Calculated properties

Q: What does PBEsol give for a (010) slab of Pt2Mo-type VNi2 (space group Immm) (t_film = 8.8 Å)?
A: The density of electronic states g(E) within roughly 0.2 eV on either side of the Fermi level is 1.261 states/eV per atom.

Task: estimate the PBE result for a (10-11) slab of tantalum vanadium nitride (Ta2VN3) (space group P-62m) (t_film = 7.2 Å) (remark: doubtful: it includes the strain energy of another functional's geometry).
Answer: surface energy γ 2.40 J m⁻²

Q: What does PBE give for a (001) slab of Mn2SiGe (space group P21) (t_film = 4.6 Å)?
A: The avg. NN distance rNN is 2.409 angstrom, the vertical distance between the film's topmost and bottommost nuclei is 3.332 angstrom and the minimum distance between any two atoms is 2.362 angstrom.

Q: What does PBEsol give for a (10-10) slab of w-BN (space group P63mc) (t_film = 13.2 Å)?
A: The ionisation energy is 6.47 eV.

Task: estimate the WC result for a (001)-oriented film of Hg (about 8 Å thick, with indium in place of the outermost mercury).
Answer: vacuum work function 3.64 eV

Q: What does PBE give for the (010) surface of Ta2AsP (space group Imm2) (8.5 Å film)?
A: The surface energy γ is 2.56 J m⁻².

Q: What does PBE give for a (010) slab of palladium nickel germanide (PdNiGe2) (space group P21/m) (t_film = 5.3 Å)?
A: The vacuum work function is 4.40 eV.

Task: estimate the r2SCAN result for intermetallic PtAgCuZn (space group Pmm2).
Answer: density of electronic states g(E) within roughly 0.2 eV on either side of the Fermi level 0.277 states/eV per atom and average vF 9.161 10⁵ m/s

Task: estimate the PET-MAD-S 1.6 (machine-learned potential) result for Ge2Sb2Se5 (space group Cm).
Answer: V/N 27.4 Å^3/atom

Q: What does PBEsol give for a (110) slab of intermetallic MgZrRuIn (space group P4mm) (t_film = 11.6 Å)?
A: The avg. NN distance rNN is 2.743 angstrom, the vertical distance between the film's topmost and bottommost nuclei is 9.449 angstrom and the minimum distance between any two atoms is 2.514 angstrom.

Q: What does PBE give for a (111)-oriented film of nickel silicide (NiSi2) (~9 Å thick)?
A: The vacuum work function is 4.47 eV.

Q: What does PBEsol give for a (001) slab of indium arsenide (InAs) (space group Pa-3) (t_film = 11.3 Å)?
A: The ionisation energy is 4.79 eV.
In the lab, InAs (F-43m) shows an ionisation energy of 5.42 eV.

Q: What does PBEsol give for intermetallic Fe4Co (space group R-3m)?
A: The magnetic moment per atom is 2.36 μ_B/atom.

Task: estimate the PBE result for NaLiMgC2O6 (space group R3).
Answer: D_calc 2.468 g/cm3, avg. NN distance rNN 1.518 angstrom, unit cell dimension a 4.888 angstrom, c 17.00 angstrom, average nearest-neighbor distance around Na (CN = 6) 2.456 angstrom and average nearest-neighbor distance around Li (CN = 6) 2.387 angstrom

Q: What does r2SCAN give for a gallium-for-tin substitution (next to 1 Ge and 3 Si) in Sn2GeSi (space group R3m) (1 of 14 replaced)?
A: The calculated widest DOS gap near the Fermi level EF is 0.304 eV and the calculated energy of the lowest unoccupied state relative to the highest occupied state is 0.000 eV.

Q: What does HSEsol give for Cd3Zn2S5 (space group Cm)?
A: The calculated minimum direct energy gap is 2.212 eV.

Task: estimate the PBEsol result for the neutral zinc vacancy in Zn2SSe (space group P-4m2) (supercell size: 32 atoms) (remark: doubtful: the moment doesn't fit the electron count, so bands are partly filled on this k-mesh).
Answer: total spin moment ms of the cell 0.881 μB and largest atomic spin magnetic moment 0.116 μB

Q: What does PBE give for MgZnH3F (space group Cm)?
A: The D_calc is 3.034 g/cm3, the avg. NN distance rNN is 1.838 angstrom, the unit cell dimension a is 6.686 angstrom, the unit cell dimension b is 6.208 angstrom, the c is 5.902 angstrom and the conventional unit-cell parameter β is 93.38 deg.

Q: What does PBEsol give for Mg2Pt3O8 (space group R-3m)?
A: The static k value is 9.7.

Q: What does MACE-MPA-0 (machine-learned potential) give for Zr2HfGeO8 (space group I-4)?
A: The E_f is -3.15 eV per atom.

Q: What does LDA give for a neutral aluminum-on-nickel antisite in beta-NiAl (nickel-rich, 32 atoms/cell) (remark: doubtful: it includes the strain energy of another functional's geometry)?
A: The E_f is 2.93 eV.

Task: estimate the PBE result for a (110) slab of intermetallic TiCoCu2 (space group Pmmm) (t_film = 8.7 Å).
Answer: surface energy γ 1.67 J m⁻²

Task: estimate the r²SCAN+D3(BJ) result for a nanosheet of Sb3GaSe4Te2 (space group Cm) (layer count 2).
Answer: energy of cleavage 0.33 J m⁻²

Task: estimate the PBEsol result for barium cobalt arsenide (BaCo2As2) (space group I4/mmm).
Answer: density of electronic states g(E) within roughly 0.2 eV on either side of the Fermi level 0.940 states/eV per atom, spin polarization near the Fermi level 5.95 % and largest atomic spin magnetic moment 0.054 μB